{"formula": "an O vacancy with added 2 H near the interface of amorphous SiO2 on amorphous InGaZnO4", "case": "2.2 Å into the amorphous InGaZnO4 from interface 1", "xc": "r2SCAN", "remark": "one site in one model; a lower structure may be missing; the passivant doesn't stay bonded at the defect; includes a wider rearrangement of the stack; an unsure charge correction; not checked against measurements", "EB (bound if positive) relative to 2 separate interstitial H atoms at 6.0 Å in a-InGaZnO₄, for EF = E_VBM(a-InGaZnO₄) [eV]": 0.46, "H binding energy, positive when bound, referenced to 2 separate H_i 6.0 Å into a-InGaZnO₄, EF at the CBM of a-InGaZnO₄ [eV]": 0.46}